DFT results

formula, symmetry, case, method, result
barium tellurite, No. 160, -, G₀W₀@r2SCAN (with r2SCAN's spin-orbit coupling added), computed minimum direct band gap (G0W0+SOC) 3.36 eV; computed G₀W₀+SOC gap difference E_g(direct) − E_g(fundamental) 0.04 eV
thallium tetrafluoroaluminate, No. 15, -, "HSE06, of the electrons alone, at long wavelengths", birefringence δ 0.099; real part of the refractive index 1.616
tetragonal thallium indium telluride, -, -, r2SCAN, formation energy per atom -0.49 eV/atom
radium copper scandium oxide Ra2CuScO4, No. 123, -, HSE06, computed E_g (direct) 3.76 eV; density 7.38 g/cc; ΔE vs. competing phases -55 meV atom⁻¹
YbZr3Cu2, P4/mmm, -, PBE, net spin moment 0.00 Bohr magnetons per atom
TiRuRhIn intermetallic, No. 216, -, r2SCAN, α²F-weighted log-average phonon energy from r2SCAN 19.1 meV; twice the first moment of the Eliashberg function α²F(ω) in r2SCAN 22 meV²
dolomite-type BaTi(BO3)2, R-3, start: r²SCAN, GW (G₀W₀@r2SCAN), computed band gap 5.00 eV
NdB2N2Br3, No. 28, -, r2SCAN+rVV10, atomic volume 20.7 Å³ per atom
Zr3Cu intermetallic, No. 123, -, r2SCAN, r2SCAN electron-phonon resistivity at 300 K in the lowest-resistivity direction 39.71 μΩ-cm; r2SCAN electrical resistivity anisotropy ratio (max/min) 1.66; ρ_ph(77 K) from Ziman's formula with r2SCAN 8.67 μΩ-cm; temperature coefficient of the phonon-limited resistivity at 300 K in r2SCAN 0.35 % per K; Drude relaxation time at 300 K (r2SCAN) 9.2 fs; r2SCAN plasma frequency 3.41 eV
neodymium nickel arsenide Nd2Ni3As4, No. 21, -, r2SCAN, formation energy per atom -0.95 eV/atom
TlSe-type InGaSe2, No. 140, -, r2SCAN with spin-orbit coupling, "signed inversion gap at the r2SCAN level (positive if normal, negative if inverted) 1.38 eV"
NaReO2F4, P-421m, -, "r2SCAN+rVV10 with independent particles and HSE06's gap, at long wavelengths", static birefringence Δn (IPA) 0.021; independent-particle refractive index in the long-wavelength limit 1.72
strontium copper scandium selenide SrCuScSe3, No. 63, -, r2SCAN, density 5.27 g/cc; ΔE vs. competing phases -28 meV atom⁻¹; E_coh per atom 4.58 eV/atom
sodium aluminum phosphide Na3AlP2, No. 72, -, HSE06, computed band gap 2.20 eV
Ca3O2(OH)2, No. 186, -, r2SCAN+rVV10, atomic volume 11.9 Å³ per atom
KVMoO6, Pnma, -, HSE06, computed band gap 4.44 eV
AlSiTe3, No. 162, carriers: electrons, "a calculation of masses (PBEsol's bands fitted to HSE06's, with spin-orbit coupling)", "minimum eigenvalue of the electron effective mass tensor at the HSE06 level 0.46 m_0; m_e* (HSE06, heaviest direction) 0.57 m_0; m*_DOS,e (HSE06) 1.26 m_0; assured DOS mass m_d* for electrons from HSE06 0.56 m_0; electron Fermi-surface complexity factor calculated with the HSE06 hybrid functional 4.1; assured electron complexity factor (HSE06) 1.3"
yttrium iridium boride YIr3B, No. 221, -, r2SCAN, average 700–1350 nm optical absorption per particle volume for a small spherical nanoparticle in water 4.7 μm² per μm³; average 400–700 nm optical absorption per particle volume for a small spherical nanoparticle in water 9.6 μm² per μm³
La2GeBr2, P-3m1, -, HSE06, computed band gap 0.68 eV
thorium zirconium phosphide ThZrP2, No. 166, -, r2SCAN, density 7.38 g/cc; ΔE vs. competing phases 39 meV atom⁻¹; E_coh per atom 6.21 eV/atom; Fermi-level density of states 0.48 per eV per atom
barium lanthanum cadmium germanide BaLaCd2Ge2, No. 164, -, r2SCAN, largest local moment 0.05 Bohr magnetons; magnetic polarization J 0.02 T; spin polarization ratio at the Fermi energy (absolute value) 8 %
dihydrogen dioxide, No. 92, -, HSE06, net spin moment 0.00 Bohr magnetons per atom
YGa, Cmcm, -, r2SCAN, flat-surface solar absorptance 52 %; plasmonic figure of merit −ε′/ε″ at 555 nm 0.00; reflectivity R(λ = 555 nm) 47 %; visible light transmittance of a film 10 nm thick 35 %; 555 nm reflectivity contrast between light polarizations 12 points
NaHTeO3, No. 2, -, HSE06, high-frequency dielectric constant ε_∞ 2.58; frequency of the lowest-lying optic mode at the zone centre 55 cm-1; highest phonon frequency at Γ with the non-analytical term correction 3090 cm-1
NaMoO3F, No. 11, -, HSE06, atomic volume 13.7 Å³ per atom
CaMg2AsN, P4/mmm, -, r2SCAN, computed E_g (direct) 0.45 eV
PbHgI4, C2/m, -, HSE06, computed E_g (direct) 2.29 eV; computed E_g (with SOC) 1.63 eV
bismuth zinc titanate, No. 146, -, r2SCAN, formation energy per atom -1.96 eV/atom
GeSe2, Pna21, -, r2SCAN+D4 with independent particles and r2SCAN+D4's gap, electronic contribution to the relative permittivity at the independent-particle level 7.89; spread in the absorption edge across light polarizations 0.13 eV
KBa4Cd2Al3Bi, No. 187, -, r2SCAN, net spin moment 0.00 Bohr magnetons per atom
Ca3GeS4, No. 160, -, an optimally tuned hybrid (PBE-based), SR exact-exchange weight from optimal tuning 30.4 %; quadratic spread of the Wannier function used to tune the functional 3.86 Å²
Cs2Te2S, No. 4, -, r2SCAN+rVV10, frequency of the lowest-lying optic mode at the zone centre 30 cm-1; highest phonon frequency at Γ with the non-analytical term correction 329 cm-1